First-principles data

r²SCAN predicts that Si$_4$CSn$_3$ in Pmm2 has a cell length a of 3.933 angstrom, a unit-cell edge length b of 7.988 angstrom, a cell length c of 5.590 angstrom, a density of 4.543 g/cm³, a mean nearest-neighbor separation of 2.258 angstrom and a minimum first-shell coordination distance d$_{min}$ of Si of 1.922 angstrom.